DFT results

At the DFT (r2SCAN) level, LaMgAuAl2 (Imm2) shows an elastic constant (C11) of 124 GPa, an elastic constant (C12) of 40.0 GPa, an elastic constant (C13) of 61.1 GPa, an elastic constant (C22) of 138 GPa, an elastic constant (C23) of 54.6 GPa and an elastic constant (C33) of 116 GPa.

According to DFT (r2SCAN), TiSbTe (Immm) has an elastic constant (C11) of 132 GPa, an elastic constant (C12) of 24.1 GPa, an elastic constant (C13) of 66.9 GPa, an elastic constant (C22) of 204 GPa, an elastic constant (C23) of 27.6 GPa and an elastic constant (C33) of 131 GPa.

According to r2SCAN+rVV10, KBrCl (C2/m) has an elastic constant (C44) of 14.6 GPa, an elastic constant (C55) of 3.6 GPa, an elastic constant (C66) of 2.2 GPa, an elastic constant (C15) of -4.0 GPa, an elastic constant (C25) of 2.0 GPa and an elastic constant (C35) of 2.1 GPa.

At the r2SCAN+U level, double perovskite IrNiSr2O6 (P2_1/c) shows an elastic constant (C44) of 68.4 GPa, an elastic constant (C55) of 73.8 GPa, an elastic constant (C66) of 50.9 GPa, an elastic constant (C15) of -4.3 GPa, an elastic constant (C25) of -1.1 GPa and an elastic constant (C35) of 3.1 GPa.

According to DFT (r2SCAN), Pt4Mg2Si3 (Cmce) has an elastic constant (C11) of 253 GPa, an elastic constant (C12) of 105 GPa, an elastic constant (C13) of 136 GPa, an elastic constant (C22) of 212 GPa, an elastic constant (C23) of 162 GPa and an elastic constant (C33) of 254 GPa.

According to DFT (r2SCAN), Hf4C2N (C2/m) has an elastic constant (C44) of 127 GPa, an elastic constant (C55) of 120 GPa, an elastic constant (C66) of 137 GPa, an elastic constant (C15) of 32.6 GPa, an elastic constant (C25) of -23.8 GPa and an elastic constant (C35) of -28.3 GPa.

According to DFT (r2SCAN), Hf2AlN MAX phase (P63/mmc) has an elastic constant (C11) of 322 GPa, an elastic constant (C12) of 80.5 GPa, an elastic constant (C13) of 101 GPa, an elastic constant (C33) of 288 GPa and an elastic constant (C44) of 134 GPa.

According to r2SCAN+U, Fe2PdO5 (C2/c) has an elastic constant (C11) of 277 GPa, an elastic constant (C12) of 155 GPa, an elastic constant (C13) of 154 GPa, an elastic constant (C22) of 337 GPa, an elastic constant (C23) of 126 GPa and an elastic constant (C33) of 310 GPa.